DFT results

r2SCAN+rVV10 run on OH-terminated α-cristobalite SiO2(101) with 4.9 single Si-OH groups per nm², band of the bend of OH bonded to Si (mixed with the Si-O stretch of OH bonded to Si; motion of the slab's own bonds; the 3rd highest in wavenumber of 3 such; one mode per cell) at the reacting site after the step O-H* + SiPh(OMe)3 → O-SiPh(OMe)2* + MeOH, slab model with a cell area of 1.6 nm² (remark: the product may have lower forms) finished: share of the named motion in the band = 47 %
r2SCAN+rVV10 run on hydroxylated α-Al2O3(0001), with 15.3 bridging OH per nm², band of the symmetric Hf-O stretch of OH bonded to Hf (mixed with the bend of OH bonded to Hf; antisymmetric Al-O stretch of OH bonded to two Al; one mode per cell) at the reacting site after the step O-H* + O-Hf(OH)3* → (O)2Hf(OH)2* + H2O (earlier: HfCl4 binds at O-H and loses Cl as HCl, then H2O replaces the grafted group's Cl with OH, releasing HCl (three times)), 1.4 nm² cell (remark: the product may have lower forms; less sure, as it couples to atoms that were held) finished: share of the named motion in the band = 44 %